Simulation summary

| formula | symmetry | observed | method | result |
|---|---|---|---|---|
| NaBF4 | P3121 | NaBF4 (Cmcm): density = 2.47 g/cm³ (293.15 K) | r2SCAN | density 2.62 g/cm³; cohesive energy 4.96 eV/atom |
| MnCr2S4 | C2/m | - | r2SCAN | density 3.83 g/cm³; energy above competing phases 49 meV/atom; cohesive energy 4.20 eV/atom |
| La2Mn2I | P63/mmc | - | r2SCAN | density 5.84 g/cm³; energy above competing phases -5 meV/atom; cohesive energy 3.63 eV/atom; states at Fermi level 0.62 per eV per atom |
| BaPd5Ge3 | Cmcm | - | r2SCAN | density 8.71 g/cm³; energy above competing phases -23 meV/atom; cohesive energy 4.45 eV/atom; states at Fermi level 0.40 per eV per atom |